When hexagonal BaTiO3 is calculated with GGA-PBE, the E_form is -3.09 eV atom⁻¹. When BaTiO3 (P4mm) is measured, the formation enthalpy is -1659.8 kJ/mol, or -3.4405 eV/atom (298 K).
When O-site F (F_O) (site 2 of 3) in Pb2ZrTiO6 (I4mm) (doped with 16.7% fluorine) is calculated with GGA-PBEsol (remark: doubtful: the moment doesn't fit the electron count, so bands are partly filled on this k-mesh), the M_tot per cell is 0.861 μ_B and the maximum local spin moment is 0.379 μ_B.
When a (100)-oriented surface of TiNbO4 (Cmmm) (film thickness 6.6 Å) is calculated with vdW-DF, the work function Φ is 4.76 eV.
We ran GGA-PBEsol on CeS (Fm-3m) and found that its lattice parameter along the a axis is 5.598 angstrom, its theoretical density is 6.521 g cm⁻³, its ⟨d_NN⟩ is 2.799 angstrom and its minimum nearest-neighbour distance is 2.799 angstrom. As measured, it has a = 5.79 Å (cubic) and a density of 5.9 g/cm³ (cubic, 293 K).
We ran GGA-PBE on a (100)-oriented surface of Ni3Cu (I4/mmm) (film thickness 3.5 Å) and found that its work function Φ is 4.89 eV.
When Se-site Bi (Bi_Se) (next to 3 W) in WMoS3Se (P3m1) (doped with 16.7% bismuth) is calculated with PBE+D3(BJ), the lattice parameter along the a axis is 3.178 angstrom, the lattice constant c is 24.84 angstrom, the ⟨d_NN⟩ (dopant site, 3-fold coordination) is 2.903 angstrom and the volume change per atom is 1.161 %.
When the (10-10) surface of MgCo2 (P63/mmc) (8.2 Å film) is calculated with GGA-PBEsol, the ⟨d_NN⟩ is 2.434 angstrom, the extent of the slab's atomic coordinates along the surface normal is 6.910 angstrom and the minimum nearest-neighbour distance is 2.276 angstrom.
When TaWMoN3 (R3) is calculated with GGA-PBE, the density of states within about 0.4 eV of the Fermi energy is 0.475 states/eV per atom.
We ran GGA-PBE on a (001)-oriented surface of reidite (ZrSiO4) (I4_1/a) (film thickness 8.0 Å) and found that its ⟨d_NN⟩ is 1.743 angstrom, its extent of the slab's atomic coordinates along the surface normal is 7.024 angstrom and its minimum nearest-neighbour distance is 1.667 angstrom.
We ran GGA-PBE on a (110)-oriented film of AlP (slab thickness of about 8 Å) and found that its ionisation energy is 5.78 eV.
We ran GGA-PBE on GaP (I-4m2) (ε_biaxial = +2.4%, strain plane (001)) and found that its lattice parameter along the a axis is 3.985 angstrom and its lattice constant c is 5.395 angstrom.
When a (110)-oriented surface of orthorhombic tridymite (SiO2) (C222_1) (film thickness 4.4 Å) is calculated with PBE+D3(BJ), the ionisation energy is 8.42 eV. As measured, SiO2 (amorphous) has an ionisation energy of 9.4 eV.